Calculated properties

| compound | case | functional | remark | electric quadrupole coupling constant C_Q of the O-17 nucleus [MHz] |
|---|---|---|---|---|
| low-density a-InGaZnO4 model with ρ = 5.24 g·cm⁻³ | O atom (bonded to 1 In and 2 Ga; 1.81 Å from the defect) at interstitial H (charge -1; as a hydroxyl; nearest metals Ga at 2.3 Å, Zn at 2.6 Å, Ga at 2.7 Å, Ga at 3.0 Å and In at 3.6 Å) | HSE06 on r2SCAN geometries | such values missed their lab check; a learned potential made the glass; metals trap two of the electrons, and in HSE06 such forms are almost never as stable as charge +1; the sign means little, as η is near 1 | 4.28 |